1. rhombohedral InNaO2 (R-3m, no. 166), [11-20] axis strained uniaxially by +2%: DFT-PBE mean electron mass 0.27 electron masses
2. tetragonal SnTiBa2O6 (P4/mmm, no. 123), ε = +2.4% along [001], all other strain components zero: DFT-r2SCAN mean electron mass 0.39 electron masses
3. rhombohedral GaIn3Sc3N7 (R3m, no. 160), under biaxial strain of +0.75% in the (0001) plane: SCAN mean electron mass 0.36 electron masses
4. orthorhombic MgGe3O4 (Amm2, no. 38): DFT-r2SCAN mean electron mass 0.41 electron masses
5. ordered As2Se1.5S1.5, two-dimensional crystal, uniaxial strain εxx = -1%, x ∥ shortest lattice vector: DFT-PBE mean electron mass 1.04 electron masses
6. Ba2ZrPbO6 (P4/mmm): DFT-PBE mean electron mass 0.29 electron masses
7. 8H-ZnS (P63mc): DFT-PBEsol mean electron mass 0.17 electron masses [experimental value: ZnS (phase not stated): electron mass 0.27 m_e (300 K, zincblende and wurtzite not distinguished)]
8. rhombohedral PbCaSe2 (R-3m, no. 166): DFT-PBE mean electron mass 0.21 electron masses
9. Sn3PtS6Se2 (Cm): PBE+D3(BJ) mean electron mass 0.59 electron masses
10. rhombohedral InSb3S6 (R3m, no. 160), applied [11-20]–[1-100] shear of +4.5%: PBE+D3(BJ) mean electron mass 0.24 electron masses
11. tetragonal AlGaCdSe4 (I-4, no. 82): DFT (LDA) mean electron mass 0.15 electron masses
12. LaYSc2O6 (R32), at 8 GPa: DFT-r2SCAN mean electron mass 0.91 electron masses
13. orthorhombic GeS (Pnma, no. 62): rev-vdW-DF2 mean electron mass 0.26 electron masses
14. GaAl2P3 (C222): DFT-PBEsol (remark: doubtful) mean electron mass 0.34 electron masses
15. monoclinic ordered Rb0.5Li0.5F (C2/c, no. 15), [100] axis strained uniaxially by +0.8%: PBE+D3(BJ) mean electron mass 0.54 electron masses
16. rhombohedral ordered Mg0.2Zn0.8S (R3m, no. 160): DFT-r2SCAN mean electron mass 0.21 electron masses